Simulation summary

compound; space group; case; theory; remark; E_vac − E_CBM [eV]
ZnBeS2; Pna21; (100) surface plane, 15.5 Å slab; r2SCAN+D3(BJ); -; 2.69
Ga2BAs2Sb; Imm2; (100) surface plane, 7.8 Å slab; DFT-LDA; -; 4.56
ordered MgPbSe1.5Te0.5; P1; (010) surface plane, 10.4 Å slab; HSE; doubtful: the cell's symmetry or starting geometry may have kept it from a lower structure; 3.54
TiHf2S6; -; atomically thin sheet; r2SCAN+D3(BJ); -; 5.48
Mg2HgZn2Se5; I-4m2; (100) surface, 8.3 Å film; SOGGA; -; 4.11
PtRbO6I; P312; (11-20) surface plane, 7.8 Å slab; vdW-DF2; -; 5.17
Bi2ZnF8; C2/m; (010) surface plane, 3.7 Å slab; HSE; -; 3.02
SrI2; R-3m; sheet, 2 layers; HISS; -; 2.34
BaPdS2; Cmcm; (110) surface, 5.7 Å film; HSEsol; -; 2.51
CdCaI4; C2/m; atomically thin sheet, 1L; HSEsol; -; 3.85
GaIn2P2As; Cm; (010) surface plane, 4.1 Å slab; HSE; -; 3.34
VOCl; Pmmn; atomically thin sheet, 1L; r2SCAN+rVV10; -; 5.57